DFT results

Task: estimate the r²SCAN result for RuWHf₂ (P4/mmm).
Answer: DOS within ~0.2 eV of E_F 0.740 states/eV per atom, mean Fermi speed 5.569 10⁵ m/s, Drude ħω_p (rms average over x, y and z) 6.615 eV, free-carrier plasma energy in the ab plane 6.901 eV, ħω_p,c 6.003 eV and directionally averaged resistivity–mean free path product 7.608 10⁻¹⁶ Ω m²

Q: What does GGA-PBEsol give for CdPdNiIn (F-43m)?
A: The DOS within ~0.2 eV of E_F is 0.469 states/eV per atom, the mean Fermi speed is 7.694 10⁵ m/s, the Hill-averaged shear modulus G_H is 28.63 GPa, the modulus of elasticity (Hill average) is 80.32 GPa, the elastic stiffness coefficient c11 is 145.9 GPa and the elastic stiffness coefficient c12 is 134.1 GPa.

Q: What does GGA-PBEsol give for ScHfZnSn (P4mm)?
A: The DOS within ~0.2 eV of E_F is 1.024 states/eV per atom, the mean Fermi speed is 2.510 10⁵ m/s, the Hill-averaged shear modulus G_H is 34.23 GPa, the modulus of elasticity (Hill average) is 91.36 GPa, the elastic stiffness coefficient c11 is 142.8 GPa and the elastic stiffness coefficient c12 is 56.65 GPa.

Q: What does r²SCAN give for Zr2Cu4ZnAl (P-3m1)?
A: The DOS within ~0.2 eV of E_F is 0.377 states/eV per atom.

Q: What does HSE06 give for La₂NCl (R3̄m)?
A: The DOS within ~0.2 eV of E_F is 0.244 states/eV per atom, the mean Fermi speed is 4.573 10⁵ m/s, the Hill-averaged shear modulus G_H is 38.53 GPa, the modulus of elasticity (Hill average) is 98.19 GPa, the elastic stiffness coefficient c11 is 125.0 GPa and the elastic stiffness coefficient c12 is 47.01 GPa.

Task: estimate the TPSS result for CrB-type CaSi (Cmcm).
Answer: DOS within ~0.2 eV of E_F 0.463 states/eV per atom and mean Fermi speed 3.750 10⁵ m/s

Task: estimate the rSCAN result for YTi2 (R-3m).
Answer: DOS within ~0.2 eV of E_F 1.311 states/eV per atom and mean Fermi speed 2.398 10⁵ m/s

Task: estimate the HSE03+SOC result for V5Fe (Cmmm).
Answer: DOS within ~0.2 eV of E_F 0.727 states/eV per atom

Q: What does LDA give for TaNb2Mo3 (Cmmm)?
A: The DOS within ~0.2 eV of E_F is 0.662 states/eV per atom.

Q: What does GGA-PBEsol give for CaMgAgY (F-43m) (+2.4% uniaxial strain along [110])?
A: The DOS within ~0.2 eV of E_F is 0.747 states/eV per atom, the mean Fermi speed is 3.971 10⁵ m/s, the E_strain is 2.644 meV/atom and the uniaxial tensile stress (negative in compression) is 1.371 GPa.

Q: What does optB88-vdW give for Mg2YPt2 (I4/mmm)?
A: The DOS within ~0.2 eV of E_F is 0.489 states/eV per atom.

Task: estimate the WC result for AlV₃ (P4/mmm) (-2.4% biaxial strain in the (100) plane).
Answer: DOS within ~0.2 eV of E_F 0.794 states/eV per atom, mean Fermi speed 2.602 10⁵ m/s, E_strain 13.54 meV/atom and mean in-plane stress (negative in compression) -6.222 GPa

Task: estimate the r²SCAN result for YTi2Ru3 (P4/mmm).
Answer: DOS within ~0.2 eV of E_F 0.325 states/eV per atom

Q: What does rev-vdW-DF2 give for beta-LiAl (Fd-3m) (+1.5% biaxial strain in the (110) plane)?
A: The DOS within ~0.2 eV of E_F is 0.185 states/eV per atom, the mean Fermi speed is 5.548 10⁵ m/s, the E_strain is 2.544 meV/atom and the mean in-plane stress (negative in compression) is 1.683 GPa.

Q: What does LDA+U give for ScMn2Si2 (I4/mmm) (on the lattice of DyMn2Si2)?
A: The DOS within ~0.2 eV of E_F is 0.607 states/eV per atom, the spin polarization ratio near the Fermi energy is -3.71 % and the max. atomic spin moment m_s is 1.673 μ_B.

Q: What does r2SCAN+rVV10 give for TaRu2Al (I-4m2)?
A: The DOS within ~0.2 eV of E_F is 0.512 states/eV per atom and the mean Fermi speed is 4.400 10⁵ m/s.

Q: What does GGA-PBEsol give for ZnZrSc₂ (P4/mmm)?
A: The DOS within ~0.2 eV of E_F is 1.044 states/eV per atom, the Hill-averaged shear modulus G_H is 41.37 GPa, the modulus of elasticity (Hill average) is 105.4 GPa, the elastic stiffness coefficient c11 is 126.3 GPa, the elastic stiffness coefficient c12 is 45.20 GPa and the elastic stiffness coefficient c13 is 63.15 GPa.

Q: What does LDA give for PtCo₂Nb (Fm3̄m)?
A: The DOS within ~0.2 eV of E_F is 1.510 states/eV per atom, the mean Fermi speed is 1.968 10⁵ m/s, the spin polarization ratio near the Fermi energy is -48.59 % and the max. atomic spin moment m_s is 0.374 μ_B.

Q: What does optB86b-vdW give for PtIr₃Mo₄ (Cmm2)?
A: The DOS within ~0.2 eV of E_F is 0.576 states/eV per atom.

Task: estimate the r2SCAN+SOC result for MgTi2Rh3 (P4/mmm).
Answer: DOS within ~0.2 eV of E_F 0.696 states/eV per atom

Q: What does SOGGA give for EuAgMgCa (F4̄3m) (remark: not the ground state)?
A: The DOS within ~0.2 eV of E_F is 1.520 states/eV per atom, the mean Fermi speed is 2.454 10⁵ m/s, the spin polarization ratio near the Fermi energy is 45.61 % and the max. atomic spin moment m_s is 6.576 μ_B.

Q: What does r2SCAN-L give for Zr₄Si₂CN (P3̄m1)?
A: The DOS within ~0.2 eV of E_F is 0.397 states/eV per atom.

Task: estimate the HISS result for Nb₂V (I4/mmm).
Answer: DOS within ~0.2 eV of E_F 1.185 states/eV per atom and mean Fermi speed 4.672 10⁵ m/s

Q: What does SCAN give for Cr₂Ta₃ (R3̄m)?
A: The DOS within ~0.2 eV of E_F is 0.679 states/eV per atom.